We ran r2SCAN shifted to the HSE06 gap on the lanthanum gallium oxide LaGaO3 in P4/mbm, tetragonal and found that its direct absorption edge (α = 1 μm⁻¹) is 5.43 eV, its calculated absorption edge offset above E_g is 0.71 eV, its direct absorption edge (α = 10 μm⁻¹) is 5.96 eV, its 589 nm absorption coefficient due to k-conserving transitions is 0.00 per μm and its ideal PCE at 0.5 μm absorber thickness (direct transitions only) is 0.0 %.